Calculated properties

Calculations on Li$_{2}$Cu$_{2}$NCl in #71 (biaxially strained by +0.5% in the (010) plane) with DFT-r2SCAN (remark: doubtful) yield an electron effective mass of 0.68 m₀.
Calculations on In4Te2SeS in Cm with DFT (LDA) yield an electron effective mass of 0.78 m₀.
With DFT-PBE, we obtain for Ba$_{2}$Hf$_{2}$O$_{5}$S in #139 (-0.75% [110] uniaxial strain) an electron effective mass of 0.43 m₀.
Calculations on SbNbC$_{2}$ in #186 (at 1 GPa) with r2SCAN+D3(BJ) yield an electron effective mass of 0.37 m₀.
Calculations on Mg$_{2}$ZrGeO$_{6}$ in #25 with PW91 yield an electron effective mass of 0.40 m₀.
Calculations on triclinic Al2GaInOS5 in P1, no. 1 with DFT-PBEsol yield an electron effective mass of 0.20 m₀.
Calculations on cubic CsTlCl$_{3}$ in #225 (+3% [111] uniaxial strain) with DFT (LDA) yield an electron effective mass of 0.18 m₀.
With DFT-PBE, we obtain for SnGe$_{2}$N$_{4}$ in #6 (-2.25% strain along the [100] axis, no transverse cell relaxation) an electron effective mass of 0.19 m₀.
Calculations on MgZnSSe in P3m1 with DFT-PBE yield an electron effective mass of 0.17 m₀.
With LAK, we obtain for the tin strontium titanium oxide SnSrTi$_{2}$O$_{6}$ in #99 (remark: doubtful) an electron effective mass of 0.79 m₀.
With DFT-r2SCAN, we obtain for the strontium gallium lead oxide SrGa$_{2}$PbO$_{6}$ in #148 (at 3 GPa) an electron effective mass of 0.39 m₀.
With MS2, we obtain for the indium aluminum phosphide InAlP$_{2}$ in #156 an electron effective mass of 0.37 m₀.
With DFT (LDA), we obtain for 3C-SiC in #216 (-1.5% strain along the [001] axis, no transverse cell relaxation) (remark: doubtful: the result may have an error that comes from the set-up or the analysis) an electron effective mass of 0.30 m₀. In experiments on unstrained SiC (zincblende, F-43m), the electron mass is 0.31 m_e.
With DFT-r2SCAN, we obtain for the scandium aluminum nitride ScAlN$_{2}$ in #166 (+1% [11$\bar{2}$0] uniaxial strain) (remark: doubtful) an electron effective mass of 0.39 m₀.
Calculations on the zirconium titanium oxide ZrTi$_{3}$O$_{8}$ in #47 with GFN1-xTB (tight binding) (remark: doubtful) yield an electron effective mass of 1.69 m₀.
With AM05, we obtain for GeSi$_{4}$C$_{5}$ in #82 (at the lattice parameters of SnSi$_{4}$C$_{5}$) (remark: doubtful) an electron effective mass of 0.31 m₀.
Calculations on the tantalum vanadium oxide TaVO$_{5}$ in #25 (under +4.5% shear between [010] and [001]) with DFT-PBE yield an electron effective mass of 2.41 m₀.
With DFT-PBE, we obtain for YLuSi$_{2}$O$_{7}$ in #5 (+1.6% strain along the [001] axis, no transverse cell relaxation) an electron effective mass of 0.49 m₀.
Calculations on Ga$_{2}$SeS in #187 (-1% [1$\bar{1}$00] uniaxial strain) with revPBE+D3(BJ) yield an electron effective mass of 0.18 m₀.
Calculations on PbAsO$_{3}$ in #225 with DFT-PBEsol yield an electron effective mass of 0.24 m₀.
Calculations on AgAlSSe in Cc (+1.5% biaxial strain in the (010) plane) with DFT-PBE yield an electron effective mass of 0.17 m₀.
Calculations on Mg2CdZn3O6 in Cm (-2.25% uniaxial strain along [001], other dimensions held) with DFT-r2SCAN yield an electron effective mass of 0.25 m₀.
Calculations on the barium strontium indium oxide BaSrIn$_{2}$O$_{5}$ in #9 (+1.5% strain along the [100] axis, no transverse cell relaxation) with DFT-r2SCAN yield an electron effective mass of 0.29 m₀.
With DFT-r2SCAN, we obtain for the yttrium scandium indium nitride Y$_{2}$ScInN$_{4}$ in #66 an electron effective mass of 0.34 m₀.
With DFT (LDA), we obtain for ZnCd2F2Br4 in Pmmm an electron effective mass of 0.25 m₀.
With DFT-PBEsol, we obtain for GeSi$_{3}$O$_{8}$ in #5 (-1.6% [100] uniaxial strain) an electron effective mass of 0.60 m₀.
Calculations on Ag$_{3}$SI in #146 with DFT-PBE yield an electron effective mass of 0.16 m₀.
With r2SCAN+D3(BJ), we obtain for Ga$_{2}$S$_{2}$Te in #109 (biaxially strained by +2.4% in the (001) plane) an electron effective mass of 0.46 m₀.
With mBJ, we obtain for CaHgC2O6 in R-3 an electron effective mass of 1.10 m₀.
Calculations on the yttrium scandium indium nitride YSc$_{2}$InN$_{4}$ in #25 with DFT-PBEsol yield an electron effective mass of 0.26 m₀.
With GLLB-SC, we obtain for InGa3N4 in Cm (+1% biaxial strain in the (100) plane) an electron effective mass of 0.13 m₀.
Calculations on Ba3Ti2SnO9 in P4/mmm with DFT-r2SCAN yield an electron effective mass of 0.71 m₀.